First-principles data

[DFT (PBEsol)] Al4HfTiO10 (No. 38) (remark: doubtful: the cell and its end members may not have kept one structure): energy relative to the composition-weighted average of Al2TiO5 and Al2HfO5 in their Cmcm forms = 2.564 meV/atom